Simulation summary

Q: What does scalar-relativistic r²SCAN give for an isolated I⁰–Xe⁰ atom pair (pair potential normalized to the Coulomb repulsion of the bare nuclei, lowest electronic state obtained) (remark: not checked against measurements)?
A: The screening function at r = 0.8 Å is 0.0158, the screening function at r = 0.9 Å is 0.0115, the screening function at r = 1 Å is 0.00841, the screening function at r = 1.1 Å is 0.00627, the screening function at r = 1.2 Å is 0.00476 and the screening function at r = 1.3 Å is 0.00366.

Task: estimate the scalar-relativistic r²SCAN result for an isolated Li⁰–Kr⁰ atom pair (pair potential normalized to the Coulomb repulsion of the bare nuclei, lowest electronic state obtained) (remark: not checked against measurements).
Answer: screening function at r = 0.35 Å 0.152, screening function at r = 0.4 Å 0.129, screening function at r = 0.45 Å 0.108, screening function at r = 0.5 Å 0.0903, screening function at r = 0.6 Å 0.0638 and screening function at r = 0.7 Å 0.0469

Task: estimate the scalar-relativistic r²SCAN result for an isolated Sr⁰–Ru⁰ atom pair (pair potential normalized to the Coulomb repulsion of the bare nuclei, lowest electronic state obtained) (remark: not checked against measurements).
Answer: screening function at r = 1.4 Å 0.00148, screening function at r = 1.5 Å 0.000909, screening function at r = 1.6 Å 0.000520, screening function at r = 1.8 Å 0.000109, screening function at r = 2 Å -6.46e-05 and screening function at r = 2.2 Å -0.000123

Q: What does scalar-relativistic r²SCAN give for an isolated Na⁰–Y⁰ atom pair (pair potential normalized to the Coulomb repulsion of the bare nuclei, lowest electronic state obtained) (remark: not checked against measurements)?
A: The screening function at r = 3 Å is -0.000102.